DFT results

Formula & Case & Functional & Remark & O 1s binding energy shift without final-state effects, relative to the O average in the defect-free film [eV] & O 1s BE shift (initial state only, same atom, defective minus pristine) [eV] \\
\hline
amorphous InGaZnO4 of low density (4.75 g/cm³) & O atom (bonded to 3 In; 3.12 Å from the defect) at an O vacancy holding two H (charge 0; as two H on metals; the missing O was bonded to 2 In, 1 Ga and 1 Zn; nearest metals Zn at 2.0 Å, Ga at 2.4 Å, In at 2.5 Å, In at 2.5 Å and Ga at 3.3 Å) & r2SCAN & not checked against measurements; a learned potential made the glass; with the core hole its sign may differ & 0.03 & 0.10 \\